Computed values

Task: estimate the MACE-MPA-0 (machine-learned potential) result for the (010) surface of LaNbO4 (Cmc21) (14.6 Å film).
Answer: γ_surf 0.7 J/m^2

Task: estimate the HSE06 result for Ru2TaNbC3 (P-1).
Answer: E_form -0.2 eV/atom

Q: What does r2SCAN give for Cr_Ni (4-fold site) in trinickel tetrasulfide (I4_1/amd) (1 in 12)?
A: The unit-cell edge length a is 6.643 Å, the c-axis length is 9.426 Å, the average of the 4 shortest interatomic distances from the doping site is 2.131 Å and the change in cell volume per atom is 0.591 %.

Q: What does PBEsol give for a (11-20)-oriented surface of Y2Ga2Se (R-3m) (4.1 Å film)?
A: The density of states within about 0.2 eV of the Fermi energy is 0.815 states/eV per atom.

Q: What does SevenNet-0 (machine-learned potential) give for neutral Rh_W (site 2 of 2) in WIr2Rh (Amm2) (32-atom cell, from the pure elements)?
A: The energy of formation is 1.6 eV.

Q: What does HSE06 give for ytterbium borate (R-3c) (remark: 4f levels left out)?
A: The calculated maximum gap around the Fermi energy is 7.238 eV and the calculated E_gap (HOMO-LUMO) is 7.238 eV.

Task: estimate the HSE06 result for the (11-20) surface of SrHOCl (P63mc) (6.2 Å film).
Answer: E_vac − E_CBM 1.3 eV

Task: estimate the v2-sregTM result for the (001) surface of θ-CuGa2 (P4/mmm) (5.8 Å film) (remark: doubtful).
Answer: vacuum work function 4.5 eV